{"formula": "terbium nickel silicide Tb3NiSi2", "sg": "#62", "case": "(101) face", "xc": "DFT-r2SCAN", "workfunction [eV]": 2.97}
{"formula": "zirconium cobalt silicide ZrCoSi", "sg": "#62", "case": "(201) face", "xc": "DFT-r2SCAN", "workfunction [eV]": 3.89}
{"formula": "BaIn", "sg": "Cmcm", "case": "(001) surface", "xc": "DFT-r2SCAN", "workfunction [eV]": 2.69}
{"formula": "barium copper antimonide BaCuSb", "sg": "#194", "case": "(10-12) face", "xc": "DFT-r2SCAN", "workfunction [eV]": 3.03}
{"formula": "Ge1 S1 Y2 (10-14) surface", "sg": "#166", "xc": "DFT-r2SCAN", "workfunction [eV]": 3.71}
{"formula": "Cs4KBi4", "sg": "C2/m", "case": "(100) surface", "xc": "r2SCAN+rVV10", "workfunction [eV]": 1.71}
{"formula": "hexagonal ZrRuAs (20-21) surface", "xc": "DFT-r2SCAN", "workfunction [eV]": 3.96}
{"formula": "Hf-Ag compound Hf2Ag", "sg": "#139", "case": "(107) face", "xc": "DFT-PBEsol", "workfunction [eV]": 3.92}
{"formula": "Nd5Pd2Bi", "sg": "I4/mcm", "case": "(001) surface", "xc": "DFT-r2SCAN", "workfunction [eV]": 3.49}
{"formula": "Zr-Pd-Zn compound ZrPdZn", "sg": "#194", "case": "(10-12) face", "xc": "DFT-r2SCAN", "workfunction [eV]": 4.05}
{"formula": "Ca-Pd-Ga compound Ca3Pd2Ga9", "sg": "#71", "case": "(001) face", "xc": "r2SCAN+rVV10", "workfunction [eV]": 3.45}
{"formula": "scandium platinum phosphide ScPtP", "sg": "#187", "case": "(11-22) face", "xc": "DFT-r2SCAN", "workfunction [eV]": 4.29}
{"formula": "manganese nickel aluminum antimonide Mn8Ni9Al18Sb", "sg": "#12", "case": "(111) face", "xc": "DFT-r2SCAN", "workfunction [eV]": 4.38}
{"formula": "W2Si", "sg": "Fddd", "case": "(012) surface", "xc": "DFT-PBEsol", "workfunction [eV]": 4.58}
{"formula": "Zr-Mn-Bi compound Zr6MnBi2", "sg": "#189", "case": "(10-10) face", "xc": "DFT-r2SCAN", "workfunction [eV]": 3.76}
{"formula": "La2SbO", "sg": "P4/nmm", "case": "(110) surface", "xc": "DFT-r2SCAN", "workfunction [eV]": 2.12}
{"formula": "Ca2AgAu2", "sg": "Immm", "case": "(013) surface", "xc": "DFT-r2SCAN", "workfunction [eV]": 3.16}
{"formula": "Zr-Ga-Sn compound Zr5GaSn3", "sg": "#193", "case": "(10-10) face", "xc": "DFT-r2SCAN", "workfunction [eV]": 4.34}
{"formula": "Cu2 Ge1 S1 Te2 (010) surface", "sg": "#44", "xc": "DFT-r2SCAN", "workfunction [eV]": 4.92}
{"formula": "zirconium niobium nitride ZrNb2N", "sg": "#129", "case": "(110) face", "xc": "DFT-r2SCAN", "workfunction [eV]": 3.84}
{"formula": "yttrium tetraboride (201) surface", "sg": "#127", "observed": "YB4 (phase not stated): work function 3.45 eV (1890 K, effective work function, approximate, thermionic emission)", "xc": "DFT-r2SCAN", "workfunction [eV]": 3.63}
{"formula": "KCu4Se3", "sg": "P4/mmm", "case": "(101) surface", "xc": "DFT-r2SCAN", "workfunction [eV]": 3.96}
{"formula": "yttrium platinum selenide Y4PtSe3", "sg": "#139", "case": "(100) face", "xc": "r2SCAN+rVV10", "workfunction [eV]": 3.12}
{"formula": "scandium nickel phosphide ScNiP", "sg": "#62", "case": "(100) face, NM calculation", "xc": "DFT-PBEsol", "workfunction [eV]": 2.56}
{"formula": "Ge1 Ni16 P5 (10-1) surface", "sg": "#2", "case": "NM calculation", "xc": "DFT-r2SCAN", "workfunction [eV]": 4.71}
{"formula": "Sr-Pd-Hg-Bi compound SrPd6HgBi4", "sg": "#2", "case": "(10-1) face", "xc": "DFT-r2SCAN", "workfunction [eV]": 3.58}
{"formula": "rhodium germanide Rh2Ge3", "sg": "#194", "case": "(10-11) face", "xc": "DFT-r2SCAN", "workfunction [eV]": 4.60}
{"formula": "α-ThSi2-type lanthanum disilicide (110) surface", "xc": "DFT-r2SCAN", "workfunction [eV]": 3.55}
{"formula": "Rh2HfAl", "sg": "I4/mmm", "case": "(112) surface", "xc": "DFT-r2SCAN", "workfunction [eV]": 4.36}
{"formula": "lanthanum iridium silicide LaIrSi3", "sg": "#107", "case": "(100) face", "xc": "DFT-r2SCAN", "workfunction [eV]": 4.02}
{"formula": "Zr3TiZn4", "sg": "P4/mmm", "case": "(110) surface", "xc": "DFT-r2SCAN", "workfunction [eV]": 4.13}
{"formula": "Cr-Ir compound Cr3Ir", "sg": "#223", "case": "(210) face", "xc": "DFT-r2SCAN", "workfunction [eV]": 4.29}